| crystal | symmetry | functional | Debye temperature from elastic constants [K] |
|---|---|---|---|
| MgCd$_2$ZnSe$_4$ | P$\bar{4}$2m | DFT-r2SCAN | 217.3 |